Simulation summary

a learned potential, on a structure that the potential relaxed and DFT didn't gives BaCu2O4 (No. 128) a volume by a learned potential, on a structure that it relaxed and DFT didn't of 15.54 Å³ per atom, a formation energy by a learned potential, on a structure that it relaxed and DFT didn't of -1.368 eV per atom and an energy above rivals by a learned potential, on a structure that it relaxed and DFT didn't of 61 meV per atom.
a learned potential, on a structure that the potential relaxed and DFT didn't predicts that Li3InV2O8 (No. 1) has a volume by a learned potential, on a structure that it relaxed and DFT didn't of 13.05 Å³ per atom, a formation energy by a learned potential, on a structure that it relaxed and DFT didn't of -2.335 eV per atom and an energy above rivals by a learned potential, on a structure that it relaxed and DFT didn't of 52 meV per atom.
a learned potential, on a structure that the potential relaxed and DFT didn't predicts that Ba4Nd4Cd4HI (No. 82) has a volume by a learned potential, on a structure that it relaxed and DFT didn't of 35.85 Å³ per atom, a formation energy by a learned potential, on a structure that it relaxed and DFT didn't of -0.386 eV per atom and an energy above rivals by a learned potential, on a structure that it relaxed and DFT didn't of 117 meV per atom.
a learned potential, on a structure that the potential relaxed and DFT didn't predicts that Nb11VSi11B (Pm) has a volume by a learned potential, on a structure that it relaxed and DFT didn't of 14.73 Å³ per atom, a formation energy by a learned potential, on a structure that it relaxed and DFT didn't of -0.557 eV per atom and an energy above rivals by a learned potential, on a structure that it relaxed and DFT didn't of 105 meV per atom.
a learned potential, on a structure that the potential relaxed and DFT didn't predicts that Ca2Zr5O12 (No. 2) has a volume by a learned potential, on a structure that it relaxed and DFT didn't of 12.49 Å³ per atom, a formation energy by a learned potential, on a structure that it relaxed and DFT didn't of -3.707 eV per atom and an energy above rivals by a learned potential, on a structure that it relaxed and DFT didn't of 32 meV per atom.
a learned potential, on a structure that the potential relaxed and DFT didn't gives BaZr2RuS (No. 129) a volume by a learned potential, on a structure that it relaxed and DFT didn't of 24.53 Å³ per atom, a formation energy by a learned potential, on a structure that it relaxed and DFT didn't of -0.838 eV per atom and an energy above rivals by a learned potential, on a structure that it relaxed and DFT didn't of 428 meV per atom.
a learned potential, on a structure that the potential relaxed and DFT didn't predicts that Re5B6 (No. 194) has a volume by a learned potential, on a structure that it relaxed and DFT didn't of 10.05 Å³ per atom, a formation energy by a learned potential, on a structure that it relaxed and DFT didn't of -0.054 eV per atom and an energy above rivals by a learned potential, on a structure that it relaxed and DFT didn't of 288 meV per atom.
a learned potential, on a structure that the potential relaxed and DFT didn't gives Zr3Ta6PbSnC7 (P3m1) a volume by a learned potential, on a structure that it relaxed and DFT didn't of 13.88 Å³ per atom, a formation energy by a learned potential, on a structure that it relaxed and DFT didn't of -0.743 eV per atom and an energy above rivals by a learned potential, on a structure that it relaxed and DFT didn't of 50 meV per atom.
a learned potential, on a structure that the potential relaxed and DFT didn't gives Na2Ca2PtTeO8 (No. 14) a volume by a learned potential, on a structure that it relaxed and DFT didn't of 12.27 Å³ per atom, a formation energy by a learned potential, on a structure that it relaxed and DFT didn't of -1.945 eV per atom and an energy above rivals by a learned potential, on a structure that it relaxed and DFT didn't of 52 meV per atom.
a learned potential, on a structure that the potential relaxed and DFT didn't predicts that V2Ag2C (No. 164) has a volume by a learned potential, on a structure that it relaxed and DFT didn't of 13.35 Å³ per atom, a formation energy by a learned potential, on a structure that it relaxed and DFT didn't of -0.176 eV per atom and an energy above rivals by a learned potential, on a structure that it relaxed and DFT didn't of 123 meV per atom.
a learned potential, on a structure that the potential relaxed and DFT didn't gives CsPdPt (No. 166) a volume by a learned potential, on a structure that it relaxed and DFT didn't of 30.06 Å³ per atom, a formation energy by a learned potential, on a structure that it relaxed and DFT didn't of 0.343 eV per atom and an energy above rivals by a learned potential, on a structure that it relaxed and DFT didn't of 386 meV per atom.
a learned potential, on a structure that the potential relaxed and DFT didn't gives CsPt2Ge (No. 140) a volume by a learned potential, on a structure that it relaxed and DFT didn't of 29.24 Å³ per atom, a formation energy by a learned potential, on a structure that it relaxed and DFT didn't of -0.115 eV per atom and an energy above rivals by a learned potential, on a structure that it relaxed and DFT didn't of 178 meV per atom.
a learned potential, on a structure that the potential relaxed and DFT didn't predicts that Sr5Ir4As4Br2F4 (I4/mmm) has a volume by a learned potential, on a structure that it relaxed and DFT didn't of 19.36 Å³ per atom, a formation energy by a learned potential, on a structure that it relaxed and DFT didn't of -2.089 eV per atom and an energy above rivals by a learned potential, on a structure that it relaxed and DFT didn't of 18 meV per atom.
a learned potential, on a structure that the potential relaxed and DFT didn't gives Zr4Si2P5 (No. 164) a volume by a learned potential, on a structure that it relaxed and DFT didn't of 19.31 Å³ per atom, a formation energy by a learned potential, on a structure that it relaxed and DFT didn't of -0.982 eV per atom and an energy above rivals by a learned potential, on a structure that it relaxed and DFT didn't of 161 meV per atom.
a learned potential, on a structure that the potential relaxed and DFT didn't predicts that Cs3Zn2Sb2 (No. 166) has a volume by a learned potential, on a structure that it relaxed and DFT didn't of 42.27 Å³ per atom, a formation energy by a learned potential, on a structure that it relaxed and DFT didn't of -0.397 eV per atom and an energy above rivals by a learned potential, on a structure that it relaxed and DFT didn't of 78 meV per atom.
a learned potential, on a structure that the potential relaxed and DFT didn't predicts that Mg6GeO8 (No. 212) has a volume by a learned potential, on a structure that it relaxed and DFT didn't of 9.56 Å³ per atom, a formation energy by a learned potential, on a structure that it relaxed and DFT didn't of -2.850 eV per atom and an energy above rivals by a learned potential, on a structure that it relaxed and DFT didn't of 91 meV per atom.
a learned potential, on a structure that the potential relaxed and DFT didn't predicts that MgW2N3 (No. 194) has a volume by a learned potential, on a structure that it relaxed and DFT didn't of 9.78 Å³ per atom, a formation energy by a learned potential, on a structure that it relaxed and DFT didn't of -0.661 eV per atom and an energy above rivals by a learned potential, on a structure that it relaxed and DFT didn't of 95 meV per atom.
a learned potential, on a structure that the potential relaxed and DFT didn't predicts that Li2Pt2Ti2O9 (P-3c1) has a volume by a learned potential, on a structure that it relaxed and DFT didn't of 10.27 Å³ per atom, a formation energy by a learned potential, on a structure that it relaxed and DFT didn't of -2.018 eV per atom and an energy above rivals by a learned potential, on a structure that it relaxed and DFT didn't of 28 meV per atom.
a learned potential, on a structure that the potential relaxed and DFT didn't predicts that BaRuAs (No. 129) has a volume by a learned potential, on a structure that it relaxed and DFT didn't of 27.81 Å³ per atom, a formation energy by a learned potential, on a structure that it relaxed and DFT didn't of -0.711 eV per atom and an energy above rivals by a learned potential, on a structure that it relaxed and DFT didn't of 155 meV per atom.
a learned potential, on a structure that the potential relaxed and DFT didn't predicts that W3NiC2 (No. 187) has a volume by a learned potential, on a structure that it relaxed and DFT didn't of 11.55 Å³ per atom, a formation energy by a learned potential, on a structure that it relaxed and DFT didn't of 0.013 eV per atom and an energy above rivals by a learned potential, on a structure that it relaxed and DFT didn't of 155 meV per atom.
a learned potential, on a structure that the potential relaxed and DFT didn't gives LiAg3W2O8 (No. 58) a volume by a learned potential, on a structure that it relaxed and DFT didn't of 12.65 Å³ per atom, a formation energy by a learned potential, on a structure that it relaxed and DFT didn't of -1.616 eV per atom and an energy above rivals by a learned potential, on a structure that it relaxed and DFT didn't of 5 meV per atom.
a learned potential, on a structure that the potential relaxed and DFT didn't predicts that Hf6Si2B9 (No. 189) has a volume by a learned potential, on a structure that it relaxed and DFT didn't of 11.28 Å³ per atom, a formation energy by a learned potential, on a structure that it relaxed and DFT didn't of -0.909 eV per atom and an energy above rivals by a learned potential, on a structure that it relaxed and DFT didn't of 97 meV per atom.
a learned potential, on a structure that the potential relaxed and DFT didn't gives Rb2MgBr2Cl2 (I4/mmm) a volume by a learned potential, on a structure that it relaxed and DFT didn't of 31.46 Å³ per atom, a formation energy by a learned potential, on a structure that it relaxed and DFT didn't of -2.059 eV per atom and an energy above rivals by a learned potential, on a structure that it relaxed and DFT didn't of 68 meV per atom.
a learned potential, on a structure that the potential relaxed and DFT didn't predicts that Mn3MoO6 (R3) has a volume by a learned potential, on a structure that it relaxed and DFT didn't of 11.30 Å³ per atom, a formation energy by a learned potential, on a structure that it relaxed and DFT didn't of -2.061 eV per atom and an energy above rivals by a learned potential, on a structure that it relaxed and DFT didn't of 40 meV per atom.